Simulation summary

A pair made of H at an interstitial site and Sn substituting for Si (H_{i}–Sn_{Si}) in alpha-quartz SiO2 in P3221, #154 (charge 0, spin 1/2, about C1 symmetry, nucleus: Si with 4 O at 1.59 to 1.62 Å, 3.3 Å from the atom with the most spin) was studied in PBEsol on HSE06 geometries (remark: the isotropic part lacks core polarization), where its Si-29 contact hyperfine constant equals -11.9 MHz and its A_dip(²⁹Si) (A∥ = A_iso + 2A_dip) equals -1.57 MHz.

Within PBEsol on HSE06 geometries, a pair made of O at an interstitial site and a substitutional In dopant (O_{i}–In_{Si}) in diamond cubic Si (charge 0, spin 1/2, about Cs symmetry, nucleus: Si with 1 O at 1.64 Å and 3 Si at 2.33 to 2.35 Å, 3.18 Å from the atom with the most spin) (remark: the isotropic part lacks core polarization) is found to have a Si-29 contact hyperfine constant of -16.2 MHz and an A_dip(²⁹Si) (A∥ = A_iso + 2A_dip) of -1.85 MHz.

Cl on C's site next to a vacancy of C in 4H-SiC in P63mc (4H polytype, charge +2, spin 1/2, on the quasi-cubic site of C and the quasi-cubic site of C, about C1 symmetry, nucleus: Si with 2 C at 2.01 to 2.04 Å and 3 Si at 2.30 to 2.65 Å, 2.65 Å from the atom with the most spin) was studied in HSE06 (remark: the isotropic part lacks core polarization), where its Si-29 contact hyperfine constant equals 81.6 MHz and its A_dip(²⁹Si) (A∥ = A_iso + 2A_dip) equals -8.84 MHz.

Within PBEsol on HSE06 geometries, Pt at an interstitial site (Pt_{i}) in beta-Si3N4 (charge +1, spin 1/2, about Ci symmetry, nucleus: Si with 4 N at 1.71 to 1.77 Å, 2.8 Å from the atom with the most spin, mean of 2 alike) (remark: the isotropic part lacks core polarization) is found to have a Si-29 contact hyperfine constant of 4.15 MHz and an A_dip(²⁹Si) (A∥ = A_iso + 2A_dip) of -0.46 MHz.